Computed values

- monoclinic Zr2TaNb2Fe in C2/m: WC (remark: doubtful: it includes the strain energy of another functional's geometry) energy of mixing from Zr2Nb3Fe and Zr2Ta3Fe in the R-3m structure 0.166 meV/atom